Calculated properties

Task: estimate the DFT-r2SCAN result for rhombohedral BeB$_{2}$N$_{2}$ (space group #166).
Answer: density ρ 2.76 g/cc, cohesive energy (E$_{coh}$) 5.67 eV per atom and DOS at the Fermi level 0.092 per eV per atom